Q: What does PET-OMat-S (machine-learned potential) give for MgTa₂S₄ in Pnnm?
A: The mean atomic volume is 18 Å³/atom.